Relaxed structures from a DFT study of Ni(iPr-dad)2 adsorbed on Al/Ni-terminated NiAl(110) precovered with 1.8 CH3CH(CH2)CH3 per nm²

They can include metastable forms and reference structures, such as a clean host or a free molecule. Learned potentials proposed many of the starting structures, and made any amorphous part.

A slab (Al56C28H59N4Ni57), relaxed in rev-vdW-DF2 with the first 56 atoms held:
204
Lattice="14.112 0 0 -4.704 11.6418 0 0 0 30" pbc="T T F"
Ni 0 0 6
Ni 7.056 0 6
Al 4.704 0.832 6
Al 11.76 0.832 6
Ni 2.352 1.663 6
Ni 9.408 1.663 6
Al 0 2.495 6
Al 7.056 2.495 6
Ni 4.704 3.326 6
Ni 11.76 3.326 6
Al 2.352 4.158 6
Al 9.408 4.158 6
Ni 0 4.989 6
Ni 7.056 4.989 6
Al -2.352 5.821 6
Al 4.704 5.821 6
Ni 2.352 6.652 6
Ni 9.408 6.652 6
Al 0 7.484 6
Al 7.056 7.484 6
Ni -2.352 8.316 6
Ni 4.704 8.316 6
Al 2.352 9.147 6
Al 9.408 9.147 6
Ni 0 9.979 6
Ni 7.056 9.979 6
Al -2.352 10.81 6
Al 4.704 10.81 6
Ni 3.528 0 8.037
Ni 10.584 0 8.037
Al 1.176 0.832 8.037
Al 8.232 0.832 8.037
Ni 5.88 1.663 8.037
Ni 12.936 1.663 8.037
Al 3.528 2.495 8.037
Al 10.584 2.495 8.037
Ni 1.176 3.326 8.037
Ni 8.232 3.326 8.037
Al -1.176 4.158 8.037
Al 5.88 4.158 8.037
Ni 3.528 4.989 8.037
Ni 10.584 4.989 8.037
Al 1.176 5.821 8.037
Al 8.232 5.821 8.037
Ni -1.176 6.652 8.037
Ni 5.88 6.652 8.037
Al 3.528 7.484 8.037
Al 10.584 7.484 8.037
Ni 1.176 8.316 8.037
Ni 8.232 8.316 8.037
Al -1.176 9.147 8.037
Al 5.88 9.147 8.037
Ni -3.528 9.979 8.037
Ni 3.528 9.979 8.037
Al 1.176 10.81 8.037
Al 8.232 10.81 8.037
Ni 7.055 0.009 10.036
Ni 9.403 1.638 10.021
Ni 2.36 1.682 10.042
Ni 4.717 3.326 10.034
Al 9.38 4.143 10.031
Al 2.361 4.183 10.039
Ni 7.047 4.995 10.047
Ni 2.336 6.667 10.039
Ni 4.709 8.314 10.04
Al 9.387 9.152 10.047
Ni 7.048 9.98 10.043
Ni 14.091 0.019 10.072
Al 4.691 0.826 10.115
Al 11.774 0.843 10.117
Al -0.015 2.498 10.087
Al 7.061 2.498 10.057
Ni 11.756 3.334 10.053
Ni -0.014 5.005 10.101
Al -2.345 5.841 10.083
Al 4.7 5.824 10.074
Ni 9.416 6.643 10.055
Al -0.026 7.475 10.118
Al 7.058 7.484 10.072
Ni -2.367 8.326 10.05
Al 2.357 9.155 10.057
Ni 0 10.003 10.059
Al -2.335 10.838 10.087
Al 4.699 10.801 10.062
Ni 10.528 4.915 11.921
Ni -3.564 9.954 11.946
Ni 5.933 1.704 11.986
Ni 1.262 3.349 11.954
Ni 8.22 3.327 11.997
Ni 3.526 4.997 11.998
Ni 5.883 6.658 12.001
Ni 1.214 8.347 11.985
Ni 8.239 8.307 12.003
Ni 3.539 9.974 12
Ni 5.842 11.602 11.995
Al 1.195 0.825 12.089
Al 3.568 2.517 12.141
Al 10.535 2.458 12.1
Al -1.159 9.147 12.091
Al 8.234 0.822 12.204
Ni 12.966 1.711 12.197
Al -1.168 4.111 12.151
Al 5.881 4.179 12.219
Al 1.175 5.838 12.194
Al 8.225 5.818 12.205
Ni -1.272 6.601 12.19
Al 3.531 7.488 12.173
Al 10.58 7.49 12.192
Al 5.883 9.135 12.201
Al 1.208 10.822 12.166
Al 8.217 10.803 12.175
Ni -1.163 11.628 12.234
C 12.782 2.647 14.069
C -2.165 6.947 14.062
C 3.137 0.215 14.231
H -1.483 3.757 14.18
H 10.846 7.111 14.213
H 2.256 0.869 14.375
H 11.811 2.272 14.446
H -1.108 8.84 14.414
H -2.067 5.929 14.475
H 4.809 1.544 14.64
H 0.756 2.436 14.614
H -1.905 10.867 14.58
H 13.896 0.122 14.727
H 1.009 10.807 14.705
H 8.84 2.382 14.921
H 0.469 6.952 14.869
H 3.047 5.965 14.993
C -1.458 7.957 14.998
H 7.807 9.496 15.004
C -0.231 2.285 15.094
H 9.615 4.84 15.102
H 4.238 7.281 15.064
C 4.248 0.745 15.163
H 6.714 2.873 15.159
H 4.45 4.157 15.206
C 13.763 0.834 15.557
C 3.461 6.756 15.64
C -0.219 7.34 15.636
H 8.59 8.013 15.591
H -3.26 9.029 15.595
C 0.541 11.306 15.572
C 6.53 3.722 15.821
C 5.3 4.42 15.843
H 6.149 7.859 15.845
H 2.654 7.47 15.857
C 8.014 8.896 15.903
H 12.764 0.651 15.991
C 8.967 2.29 16.012
H -0.16 4.273 16.003
H 5.55 10.218 16.044
C -2.423 8.488 16.061
H 6.06 0.083 16.185
H 9.985 1.909 16.195
H 2.929 2.179 16.158
C 9.783 4.68 16.18
H 0.326 8.082 16.241
H 0.038 10.522 16.164
H 0.406 0.6 16.324
C -0.299 3.224 16.306
H 10.822 4.341 16.322
H -0.507 6.506 16.298
C 3.613 1.357 16.421
H 8.254 1.537 16.384
C 6.707 8.469 16.572
H 8.629 9.496 16.593
C 8.798 3.634 16.716
N 7.441 4.197 16.665
N 5.261 5.409 16.727
H 9.646 5.638 16.704
H -2.842 7.658 16.655
H 12.835 3.139 16.812
H -1.914 9.178 16.755
C 4.027 6.184 16.937
H 3.031 0.595 16.967
H 0.481 2.976 17.043
H 2.665 4.489 17.044
C 5.845 9.675 16.956
H 4.38 1.759 17.103
H 4.931 9.362 17.483
Ni 6.855 5.703 17.648
H 4.315 7.017 17.597
H 6.392 10.381 17.601
C 2.99 5.33 17.675
N 7.011 7.569 17.697
H 9.017 3.486 17.785
H 2.104 5.936 17.919
H 3.41 4.925 18.607
C 7.519 8.051 18.828
H 7.669 9.12 19.002
H 7.338 3.063 19.099
N 7.598 5.811 19.391
H 9.779 4.106 19.489
C 7.852 7.065 19.772
H 5.994 3.736 20.04
C 7.066 3.497 20.072
C 7.885 4.749 20.37
C 9.39 4.462 20.453
H 9.948 5.369 20.725
H 8.257 7.296 20.762
H 7.235 2.741 20.852
H 9.592 3.692 21.212
H 7.566 5.132 21.359
